First-principles data

With r2SCAN-D4//ωB97X-D3(BJ), we obtain for the gas-phase dissociative electron attachment e⁻ + LaOF → LaO⁻ + F (remark: not checked against measurements) a thermochemical threshold Eth(0 K) of 5.40 eV. Calculations on the gas-phase ion-pair formation e⁻ + InMe2(SMe) → InMe2⁺ + SMe⁻ + e⁻ with r2SCAN-D4//ωB97X-D3(BJ) (remark: not checked against measurements) yield a thermochemical threshold Eth(0 K) of 7.20 eV. Calculations on the CH₂Cl + F⁻ channel of DEA to gaseous CH₂FCl with ωB97M-V//ωB97X-D3(BJ) (remark: not checked against measurements) yield a thermochemical threshold Eth(0 K) of 1.36 eV. With ωB97M-V//ωB97X-D3(BJ), we obtain for the gas-phase dissociative ionization e⁻ + BMe2(NSi2H6) → BMe(NSi2H6) + CH3⁺ + 2 e⁻ (remark: not checked against measurements) a thermochemical threshold Eth(0 K) of 14.16 eV. Calculations on the electron-induced dipolar dissociation of gaseous MoCl₂I into Cl⁻ and MoClI⁺ with B2GP-PLYP-D3(BJ)//ωB97X-D3(BJ) (remark: not checked against measurements) yield a thermochemical threshold Eth(0 K) of 8.70 eV. Calculations on the gas-phase dissociative electron attachment e⁻ + GaMe(OH2) → Ga(OH2) + CH3⁻ with PBE0-D3(BJ)//ωB97X-D3(BJ) (remark: not checked against measurements) yield a thermochemical threshold Eth(0 K) of 2.67 eV. Calculations on the gas-phase dissociative ionization e⁻ + In(allyl)Me2 → In(allyl)Me + CH3⁺ + 2 e⁻ with B2GP-PLYP-D3(BJ)//ωB97X-D3(BJ) (remark: not checked against measurements) yield a thermochemical threshold Eth(0 K) of 12.35 eV. Calculations on the gas-phase dissociative electron attachment e⁻ + SiH2MeCl → SiH2Me + Cl⁻ with r2SCAN-D4//ωB97X-D3(BJ) (remark: not checked against measurements) yield a thermochemical threshold Eth(0 K) of 1.12 eV.